{"compound": "single molybdenum adatom on Cu(100) whose surface layer is a quarter Ge", "method": "transition-state theory on r2SCAN+rVV10", "remark": "not checked against measurements; the adatom is metastable, as it's lower once it enters or rearranges the surface; the added element's arrangement is assumed; the prefactor is assumed, and may be tenfold off", "rate per path of exchange with a surface atom (25 °C) [s⁻¹]": 89000, "rate per path of exchange with a surface atom (100 °C) [s⁻¹]": 2.9e+06, "rate per path of exchange with a surface atom (250 °C) [s⁻¹]": 1.6e+08, "rate per path of exchange with a surface atom (400 °C) [s⁻¹]": 1.4e+09}